compound; symmetry; method; total magnetic moment per atom [μB per atom]
GePtZr; Pnma; r2SCAN; 0.00